formula  case  method  remark  Mo 3d5/2 BE (vs. EF, one-point calibration to experiment) [eV]  molybdenum 3d5/2 core-electron binding energy shift (ΔCEBE) from the same level in the substrate [eV]  Mo 3d5/2 core-level shift excluding final-state screening, relative to the same line of the substrate [eV]  final-state contribution to the Mo 3d5/2 core-level shift relative to the substrate peak [eV]
bare Mo(110)  surface Mo atom (bonded to 10 Mo, and to C and Si of the adsorbate; 0.2 Å above the adsorbate-free surface's top heavy atom; one of 2 alike) beside reacted SiMe3F (split into C2H6FSi (on Mo) and CH3 (on Mo)), coverage 0.89 per nm²  r2SCAN ΔSCF on r2SCAN+rVV10 geometries  its lab check passed, but had no case like this; other products may be lower  227.81  -0.08  -0.04  -0.04